{"compound": "La3Zn2", "space_group": "I4/mmm", "system": "Gd substituting for La (13-fold site), 1 in 15", "method": "PBEsol", "lattice parameter along the a axis [Å]": 3.733, "lattice constant c [Å]": 19.08, "average bond length at the dopant site (13 nearest neighbors) [Å]": 3.479, "relative change in mean atomic volume [%]": -0.328}
{"compound": "In₂Ga₂S₃Te", "space_group": "Pm", "method": "r²SCAN", "lattice parameter along the a axis [Å]": 4.950, "unit-cell edge length b [Å]": 3.921, "lattice constant c [Å]": 10.40}
{"compound": "BaSrTi2O6", "space_group": "P4mm", "method": "r²SCAN", "lattice parameter along the a axis [Å]": 3.950, "lattice constant c [Å]": 7.976, "ρ_calc [g/cm³]": 5.560, "mean nearest-neighbor separation [Å]": 2.092, "mean interatomic distance between strontium and its 12 nearest neighbouring atoms [Å]": 2.772}
{"compound": "Hf2Ti2S5Se3", "space_group": "Pm", "system": "Te substituting for Se (site 1 of 3), 1 in 6", "method": "r2SCAN+D3(BJ)", "lattice parameter along the a axis [Å]": 6.199, "unit-cell edge length b [Å]": 3.582, "lattice constant c [Å]": 12.06, "average bond length at the dopant site (3 nearest neighbors) [Å]": 2.834, "relative change in mean atomic volume [%]": 2.222}
{"compound": "Ta₂Nb₄CN₅", "space_group": "P6̄m2", "system": "point defect Sb_N (site 1 of 3), 1 in 20", "method": "r²SCAN", "lattice parameter along the a axis [Å]": 2.999, "lattice constant c [Å]": 17.55, "average bond length at the dopant site (6 nearest neighbors) [Å]": 2.487, "relative change in mean atomic volume [%]": 4.184}
{"compound": "Pt₂PdNi₅", "space_group": "R3m", "system": "point defect Co_Ni (site 4 of 5), 20% Co", "method": "PBEsol", "lattice parameter along the a axis [Å]": 2.629, "lattice constant c [Å]": 49.70, "average bond length at the dopant site (12 nearest neighbors) [Å]": 2.570, "relative change in mean atomic volume [%]": 0.053}
{"compound": "γ-Ti₃O₅", "space_group": "C2/c", "system": "point defect Ru_Ti (site 2 of 2), 1 in 12", "method": "r²SCAN", "lattice parameter along the a axis [Å]": 10.16, "unit-cell edge length b [Å]": 5.016, "lattice constant c [Å]": 7.201, "average bond length at the dopant site (6 nearest neighbors) [Å]": 2.082, "relative change in mean atomic volume [%]": 0.686}
{"compound": "WAl₅", "space_group": "P6₃22", "system": "point defect Mn_W, 1 in 6", "method": "r²SCAN", "lattice parameter along the a axis [Å]": 4.853, "lattice constant c [Å]": 8.796, "average bond length at the dopant site (12 nearest neighbors) [Å]": 2.736, "relative change in mean atomic volume [%]": -1.059}
{"compound": "BaLaTe2", "space_group": "R3m", "system": "Ca substituting for Ba, 1 in 7", "method": "PBEsol", "lattice parameter along the a axis [Å]": 4.516, "lattice constant c [Å]": 24.51, "average bond length at the dopant site (6 nearest neighbors) [Å]": 3.301, "relative change in mean atomic volume [%]": -1.582}
{"compound": "Ni₂Cu₃", "space_group": "C2/m", "method": "r²SCAN", "lattice parameter along the a axis [Å]": 4.316, "unit-cell edge length b [Å]": 12.53, "lattice constant c [Å]": 2.493, "ρ_calc [g/cm³]": 9.298, "mean nearest-neighbor separation [Å]": 2.462, "mean interatomic distance between nickel and its 12 nearest neighbouring atoms [Å]": 2.486}
{"compound": "K₃CuC₄N₄", "space_group": "R3c", "method": "PBEsol", "lattice parameter along the a axis [Å]": 9.670, "lattice constant c [Å]": 16.88}
{"compound": "CuAu-type NiPt", "system": "point defect As_Ni, 6.25% As", "method": "PBEsol", "lattice parameter along the a axis [Å]": 2.700, "lattice constant c [Å]": 3.557, "average bond length at the dopant site (12 nearest neighbors) [Å]": 2.672, "relative change in mean atomic volume [%]": 0.996}